First-principles data

According to DFT (r2SCAN), AgCuSc2O4 (P-6m2, no. 187) (temperature: 600 K) has a size of cubic forces relative to harmonic forces in per cent for classical thermal motion of 25, a percentage share of four-phonon interactions in the scattering of heat-conducting phonons of 21 and an off-diagonal contribution to lattice thermal conductivity in percent of 5.